Within DFT (r2SCAN), rhombohedral Ir3 S2 (space group R32, #155) is found to have a calculated VBM–CBM gap of 0.00 eV.
Within HSE12s, the (110) surface plane of tetragonal Ba1 In3 Sr2 (space group P4/mmm, #123) (8.6 Å film) is found to have a calculated VBM–CBM gap of 0.00 eV.
Within rVV10, the neutral point defect V$_{\mathrm{W}}$ (site 3 of 3) in trigonal Nb1 S6 Se2 W3 (space group P3m1, #156) (48-atom cell) is found to have a density of states within about 0.4 eV of the Fermi energy of 0.378 states/eV per atom.
The (11$\bar{2}$0) surface plane of rhombohedral Cd1 In1 P1 Se1 (space group R3m, #160) (6.3 Å film) was studied in vdW-DF, where its ionization energy equals 5.52 eV.
The (010) surface plane of monoclinic Ga2 In3 P3 Sb2 (space group Cm, #8) (4.2 Å film) was studied in DFT (PBEsol), where its conduction band minimum below the vacuum level equals 3.65 eV.
monoclinic Br1 I1 Li2 (space group Cm, #8) was studied in GW (G₀W₀@PBE), where its calculated minimum direct band gap equals 6.164 eV.
monoclinic Sc5 Sn1 Te5 (space group C2/m, #12) was studied in HSE12s, where its calculated VBM–CBM gap equals 0.00 eV.
The point defect Ag$_{\mathrm{Zn}}$ in cubic Fe4 Ti1 Zn1 (space group F$\bar{4}$3m, #216) (1 in 4) was studied in optB86b-vdW (remark: doubtful), where its density of states within about 0.4 eV of the Fermi energy equals 0.932 states/eV per atom, its spin polarisation near the Fermi level equals -12.06 %, its total spin moment m$_{s}$ of the cell equals 24.23 Bohr magnetons and its largest atomic spin magnetic moment equals 1.785 Bohr magnetons.
Within hybrid DFT (HSE06), the (101) surface plane of tetragonal Al1 Cu4 Y5 (space group P4/mmm, #123) (10.1 Å film) is found to have a calculated VBM–CBM gap of 0.00 eV.
Within r2SCAN+SOC, the neutral point defect Nb$_{\mathrm{V}}$ (next to 8 V) in tetragonal Mo2 Nb1 V5 (space group I4/mmm, #139) (32-atom cell) is found to have a density of states within about 0.4 eV of the Fermi energy of 1.258 states/eV per atom.
AlSnO3 (space group P-31m) was studied in DFT (PBEsol), where its calculated largest energy gap near the Fermi level equals 1.987 eV and its calculated energy gap between occupied and unoccupied states equals 1.987 eV.
Within DFT (r2SCAN), tetragonal Ag1 Ni2 Ti2 (space group P4/mbm, #127) is found to have an a of 6.938 Å and a c lattice constant of 2.931 Å.
Within DFT (r2SCAN), the neutral point defect V$_{\mathrm{O}}$ in cubic Ir1 Ni1 O6 Ra2 (space group Fm$\bar{3}$m, #225) (30-atom cell, from the pure elements) is found to have a defect formation enthalpy ΔH$_{f}$ of 3.03 eV.
Within PET-MAD-S 1.6+D3(BJ) (machine-learned potential), trigonal Al4 Cl4 S1 Se3 (space group P3m1, #156) is found to have a B$_{0}$ of 27 GPa.
The (110) surface plane of tetragonal Ir1 Mg1 Zn1 (space group I4mm, #107) (17.8 Å film) was studied in DFT (r2SCAN), where its work function equals 4.39 eV.
Within PET-OMat-S (machine-learned potential), the point defect Zn$_{\mathrm{Ga}}$ in tetragonal Ga1 Mg1 Pd2 Sr1 (space group I$\bar{4}$m2, #119) (1 in 5) is found to have an energy of substitution of 0.32 eV.
Within SOGGA, monoclinic Cs1 F1 S2 Th1 (space group P2$_{1}$/m, #11) is found to have a V/N of 30.5 A^3/atom.
The (11$\bar{2}$0) surface plane of trigonal Ca2 Mg1 S3 (space group P$\bar{3}$m1, #164) (9.7 Å film) was studied in MS0, where its ionization energy equals 4.65 eV.
Within hybrid DFT (HSE06), orthorhombic Ba1 Lu1 Ni1 O5 Yb1 (space group Imm2, #44) (remark: 4f moments left out) is found to have a total magnetic moment per atom of 0.22 Bohr magnetons per atom.
The (110) surface plane of tetragonal Co2 Ga1 Nb2 Sb1 (space group I$\bar{4}$2d, #122) (6.1 Å film) was studied in DFT (r2SCAN), where its work function equals 4.17 eV.
cubic Al4 As1 P3 (space group Pm$\bar{3}$m, #221) was studied in GFN1-xTB (tight binding), where its Hill shear modulus equals 41.45 GPa, its modulus of elasticity (Hill average) equals 107.8 GPa, its maximum zone-centre vibrational frequency of the computational cell equals 293.7 cm⁻¹, its AlAs–AlP mixing energy (Fm$\bar{3}$m endmembers as reference) equals -31.75 meV atom⁻¹, its Poisson's ratio ν$_{H}$ in the Hill approximation equals 0.300 and its polycrystalline P-wave velocity equals 6.551 km/s.
Within DFT (PBEsol), the neutral point defect La$_{\mathrm{i}}$ in triclinic Ir1 La6 P2 Se3 (space group P$\bar{1}$, #2) (36-atom cell) is found to have a density of states within about 0.4 eV of the Fermi energy of 0.499 states/eV per atom.
Within optB88-vdW, tetragonal In6 Ir4 Sr1 (space group I$\bar{4}$2m, #121) (remark: doubtful: it includes the strain energy of another functional's geometry) is found to have a formation energy of -0.18 eV/atom.
Within PET-MAD-S 1.6 (machine-learned potential), the point defect As$_{\mathrm{P}}$ (next to 4 Nb, 4 P and 1 Ta) in tetragonal Nb1 P2 Si2 Ta1 (space group P4mm, #99) (1 in 16) is found to have an energy of substitution of 0.36 eV.
Within DFT (r2SCAN), the (100) surface of RbTl2F7 (space group Cmmm) (3.4 Å film) is found to have an ionization energy of 9.09 eV.
tetragonal As2 Ba1 Li2 (space group I4/mmm, #139) was studied in DFT (r2SCAN), where its calculated VBM–CBM gap equals 0.36 eV.
A (001) film of Au6Ag5In (about 12 Å thick ({110} on the underlying tetragonal axes), with Pd for the outermost Au) was studied in hybrid DFT (HSE06), where its calculated VBM–CBM gap equals 0.00 eV.
TaNb2C3 (space group P4/nmm) was studied in DFT (PBEsol) (remark: without LO-TO splitting), where its top zone-centre optical mode equals 643 cm⁻¹.
The point defect Ni$_{\mathrm{Fe}}$ in monoclinic Fe1 Sc3 Si3 (space group C2/m, #12) (1 in 6) was studied in AM05 (remark: doubtful: it includes the strain energy of another functional's geometry), where its energy of substitution equals -0.40 eV.
The (100) surface plane of tetragonal Al3 Ru4 W1 (space group I4/mmm, #139) (10.6 Å film) was studied in hybrid DFT (HSE06), where its calculated VBM–CBM gap equals 0.00 eV.
Within DFT (PBEsol), the (10-10) surface of Ca2VIr3 (space group P63/mmc) (4.7 Å film) is found to have a density of states within about 0.2 eV of the Fermi energy of 0.978 states/eV per atom.
Within hybrid DFT (HSE06), the point defect Zn$_{\mathrm{Cu}}$ in tetragonal Bi3 Cu1 Hf2 (space group P$\bar{4}$m2, #115) (1 in 4) (remark: doubtful: it includes the strain energy of another functional's geometry) is found to have an energy of substitution of -0.28 eV.